Ba3Sr2N2S2 (Cm) by SevenNet-0+D3(BJ) (machine-learned potential) => transverse speed of sound in a polycrystal 1.832 km/s, elastic Debye temperature 199.1 K